DFT-PBEsol gives orthorhombic AlInGa4PAs5 (Pmm2, orthorhombic) a me* of 0.04 m_e.
r2SCAN0 gives InAlSTe (Pm) a calculated band-gap energy of 1.92 eV.
GW (G0W0@r2SCAN) predicts that tetragonal AgHg2AlTe4 (I-42m, tetragonal) (under 6 GPa) has a calculated minimum direct band gap of 1.354 eV.
SCAN predicts that cubic CsAg (Pm-3m, cubic) has a V/N of 42.8 Å3/atom.
PBEsol+DMFT gives Cs2MoOBr5 (I4mm) a long-time d-shell moment in the paramagnet (maximum over sites) of 0.936 Bohr magnetons and a largest instantaneous d-shell moment m_inst of 1.761 Bohr magnetons.
PET-MAD-S 1.6+D3(BJ) (machine-learned potential) gives cubic TaRuP (F-43m, cubic) a ΔEf of -0.64 eV/atom.
DFT-HSE06 predicts that cubic LiYNiSi (F-43m, cubic) (remark: without LO-TO splitting) has a highest phonon wavenumber at q = 0 (without LO–TO splitting) of 399 cm-1.
optB86b-vdW predicts that IrRhAgGa (F-43m) (on the lattice of IrRhZnGa) has a calculated band-gap energy of 0.00 eV.
DFT-PBEsol predicts that famatinite Cu3SbS4 has a density of states within about 0.4 eV of the Fermi energy of 0.335 states/eV per atom.
DFT-PBEsol gives orthorhombic BaPb3SbSe2Br (Immm, orthorhombic) a max. Γ phonon freq. (computed cell) of 160.7 cm-1.
DFT-r2SCAN gives triclinic MgCdZnS3 (P1, triclinic) (using the MgCdZnSe3 cell parameters) a frequency of the lowest Γ-point optical mode (negative values denote imaginary frequencies) of 60.40 cm-1, an orientationally averaged electronic relative permittivity εr,∞ of 4.869 and a long-wavelength index of refraction (isotropic average) of 2.207.
PET-OMat-S (machine-learned potential) predicts that tetragonal TiCu3Al2 (P4/mmm, tetragonal) (remark: without LO-TO splitting) has a highest phonon wavenumber at q = 0 (without LO–TO splitting) of 292 cm-1.
DFT-PBEsol gives tetragonal ZrWIr6 (P4/mmm, tetragonal) (remark: without LO-TO splitting) a highest phonon wavenumber at q = 0 (without LO–TO splitting) of 225 cm-1.
PET-OMat-S+D3(BJ) (machine-learned potential) predicts that tetragonal Ti4Ni4In2SbAs (I-4, tetragonal) (remark: without LO-TO splitting) has a highest phonon wavenumber at q = 0 (without LO–TO splitting) of 294 cm-1.
DFT-PBEsol predicts that tetragonal NiCo2Cd3 (P4/mmm, tetragonal) (using the NiCo2Al3 cell parameters) has a frequency of the lowest Γ-point optical mode (negative values denote imaginary frequencies) of 150.2 cm-1.
DFT-PBEsol predicts that tetragonal TiVCo2P2 (P-4m2, tetragonal) has a V/N of 12.8 Å3/atom.
MACE-MPA-0 (machine-learned potential) predicts that tetragonal CuZnHgBSe4 (I-4, tetragonal) has a C44 of 32.80 GPa, a ν (Hill average) of 0.334, a longitudinal wave velocity of the polycrystalline aggregate of 3.906 km/s, an aggregate shear-wave velocity VS of 1.948 km/s and a Debye temperature derived from elastic moduli of 232.7 K.
r2SCAN+rVV10+SOC gives tetragonal CsPb2F5 (I4/mmm, tetragonal) (+1.6% [100] uniaxial strain) a strain energy of 1.097 meV per atom and an axial stress under uniaxial loading (tensile positive) of 1.186 GPa.
DFT-HSE06 gives Pb4SiGe3 (P3m1) (-0.75% biaxial strain in the (10-10) plane) a calculated band-gap energy of 0.00 eV.
DFT (LDA) gives monoclinic Sc6N3SO2 (C2/m, monoclinic) a density of states within about 0.4 eV of the Fermi energy of 0.291 states/eV per atom.
DFT-HSE06 predicts that AgCuCdSiTe4 (I-4) has a ΔEf of -0.29 eV/atom.
DFT-PBEsol gives trigonal RbSrBiBr6 (P312, trigonal) a Voigt–Reuss–Hill shear modulus of 3.49 GPa, a Hill Young's modulus EH of 9.33 GPa, a C11 of 20.49 GPa, a C12 of 13.08 GPa and a C13 of 7.11 GPa.
B3PW91 gives trigonal GaAl3PAs3 (P3m1, trigonal) a calculated band-gap energy of 2.51 eV.
HSE12s gives Ta3WSi2 (Fmm2) a calculated band-gap energy of 0.00 eV.